{"formula": "β-BeO", "xc": "DFT (r2SCAN)", "crystallographic density D_x [g/cm³]": 2.91, "signed distance to the hull of all other phases (positive above) [meV/atom]": 15, "cohesive energy (E_coh) [eV atom⁻¹]": 6.26, "lab value": "density = 2.69 g/cm³ (beta, tetragonal); BeO (P63mc): cohesive energy = 282.8 kcal/mol"}
{"formula": "Cr3Rh7", "sg": "C2/m", "case": "(001) surface", "xc": "DFT (r2SCAN)", "E_vac − E_F [eV]": 4.2}
{"formula": "In4Te3Se", "sg": "P2/c", "xc": "r²SCAN+rVV10", "V/N [Å³/atom]": 28}
{"formula": "orthorhombic Tm2FeCo2", "sg": "#71", "xc": "DFT (r2SCAN)", "V/N [Å³/atom]": 17}